According to r2SCAN+rVV10, a slab model of the cubic HfO2 (100) surface (Fm-3m, free-standing, 8 cation layers) (unpassivated, symmetry enforced) (remark: not checked against measurements; keeps its phase only while its symmetry is held; the k-mesh can miss a band edge) has an electron affinity (EA) based on the bulk conduction band edge, averaged over the top and bottom surfaces of 3.87 eV.
According to HSE06 on r2SCAN+rVV10 geometries, a freestanding (110)-oriented Hf0.5Zr0.5O2 thin film 8 cation layers thick, cut from the ferroelectric orthorhombic Pca2_1 phase ([001] polar axis, layer-by-layer Hf/Zr ordering, biaxial strain ε = -1.5%, adsorbate-free) (remark: not checked against measurements; the k-mesh can miss a band edge) has an electron affinity (EA) based on the bulk conduction band edge, averaged over the top and bottom surfaces of 1.06 eV.